First-principles data

| compound | symmetry | case | theory | result | experimental value |
|---|---|---|---|---|---|
| L12 Ni₃Fe | - | - | r2SCAN meta-GGA | a 3.514 Å; theoretical density 8.876 g/cm^3; average nearest-neighbour interatomic distance 2.485 Å; shortest Ni nearest-neighbour distance 2.485 Å; maximum distance from Ni to its first-shell neighbors 2.485 Å | a = 3.54 Å (L1_2) |
| Pb₃Cd₂S₅ | R3̄m | - | HSE06 hybrid DFT | a 4.072 Å; c 49.89 Å; theoretical density 7.000 g/cm^3; average nearest-neighbour interatomic distance 2.844 Å | - |
| K₂AlF₆ | P3̄m1 | at a pressure of 5 GPa | r2SCAN meta-GGA | a 5.439 Å; c 4.310 Å; theoretical density 3.295 g/cm^3; average nearest-neighbour interatomic distance 1.979 Å; shortest F nearest-neighbour distance 1.788 Å; maximum distance from F to its first-shell neighbors 1.788 Å | - |
| MnC₁₈N₅H₁₆O₄ | P1̄ | uniaxially strained by +1.5% along [001] | r2SCAN+rVV10 | a 6.172 Å; b-axis lattice constant 6.489 Å; c 11.92 Å; theoretical density 1.684 g/cm^3; average nearest-neighbour interatomic distance 1.175 Å; shortest O nearest-neighbour distance 1.310 Å | - |